First-principles data

## Ni1 Pd1 Pt2 Si4 (Pm), strained +1.2% in shear between [100] and [010]
PET-OMat-S (machine-learned potential) results
energy relative to the unstrained cell: 0.379 meV/atom
shear stress: 0.725 GPa

## Mo2 O8 Zr1 (C2/c), biaxially strained by +1.5% in the (010) plane
DFT-PBE results
energy relative to the unstrained cell: 2.963 meV/atom
mean in-plane stress, positive in tension: 2.478 GPa

## alpha-CsPbCl3, biaxially strained by -1.6% in the (001) plane
DFT-PBE results
energy relative to the unstrained cell: 3.838 meV/atom
mean in-plane stress, positive in tension: -0.980 GPa

## Al1 Ga2 P3 (P3m1), strained +1.2% in shear between [11-20] and [1-100]
GFN1-xTB (tight binding) results
energy relative to the unstrained cell: 0.407 meV/atom
shear stress: 0.497 GPa

## O7 Y2 Zr2 (Fd-3m), biaxially strained by -2.4% in the (001) plane
DFT-PBEsol results
energy relative to the unstrained cell: 16.81 meV/atom
mean in-plane stress, positive in tension: -8.906 GPa

## Ge5 Si3 Sn2 (I-4m2), uniaxial strain ε = -0.8% along [110]
GFN1-xTB (tight binding) results
energy relative to the unstrained cell: 0.320 meV/atom
uniaxial stress, positive in tension: -0.517 GPa

## Ge1 O8 Si2 Sn1 (Pm), biaxially strained by -2.25% in the (100) plane
DFT-r2SCAN results
energy relative to the unstrained cell: 13.98 meV/atom
mean in-plane stress, positive in tension: -10.53 GPa

## Ge1 Ni3 Si2 (Pm), uniaxial strain ε = -1% along [001]
DFT-PBEsol results
remark: doubtful: the k-mesh, or the interpolation on it, may be too coarse
energy relative to the unstrained cell: 0.457 meV/atom
uniaxial stress, positive in tension: -0.942 GPa

## Cd1 Ge1 Hf1 O6 Zn1 (R3), biaxially strained by +2.25% in the (0001) plane
PET-OMat-S (machine-learned potential) results
energy relative to the unstrained cell: 12.32 meV/atom
mean in-plane stress, positive in tension: 7.503 GPa

## Br3 Cs2 I3 Sn1 (R3m), biaxially strained by -1% in the (11-20) plane
PET-MAD-S 1.6 (machine-learned potential) results
energy relative to the unstrained cell: 0.445 meV/atom
mean in-plane stress, positive in tension: -0.240 GPa

## Li2TaNbO6 (C2), -0.75% biaxial strain in the (001) plane
MACE-MPA-0 (machine-learned potential) results
energy relative to the unstrained cell: 1.019 meV/atom
mean in-plane stress, positive in tension: -1.752 GPa

## Cd1 Hg2 Te3 (Imm2), +2.4% (001) biaxial strain, out-of-plane dimension fixed
MACE-MPA-0 (machine-learned potential) results
energy relative to the unstrained cell: 10.16 meV/atom
mean in-plane stress, positive in tension: 1.792 GPa

## h-BaTiO3, -3% (0001) biaxial strain, out-of-plane dimension fixed
rigid-ion Morse (force field) results
energy relative to the unstrained cell: 28.45 meV/atom
mean in-plane stress, positive in tension: -12.30 GPa

## zincblende GaSb (F-43m), uniaxial strain ε = +1.6% along [001]
PET-OMat-S (machine-learned potential) results
energy relative to the unstrained cell: 1.386 meV/atom
uniaxial stress, positive in tension: 0.906 GPa

## VOF3 (Pnc2), +0.75% biaxial strain in the (100) plane
PBE+D3(BJ) results
energy relative to the unstrained cell: -0.309 meV/atom
mean in-plane stress, positive in tension: 0.170 GPa

## Li1 Na1 Nb1 O6 Ta1 (R3), biaxially strained by +3% in the (11-20) plane
PET-OMAD-S (machine-learned potential) results
energy relative to the unstrained cell: 12.94 meV/atom
mean in-plane stress, positive in tension: 5.640 GPa